Calculated properties

InAlP2 (space group P-4m2), B on In's site by r2SCAN meta-GGA -> distance from the B atom to its nearest neighbour, P (charge 0) 2.08 Å, displacement of the B atom from the lattice site (charge 0) 0.01 Å